DFT results

Within r2SCAN with HSE06's shift, In15.1Zn12Sn9.2Hf3.6O60.2 glass (remark: a learned potential made the glass) is found to have a refractive index n at λ = 633 nm of 2.089.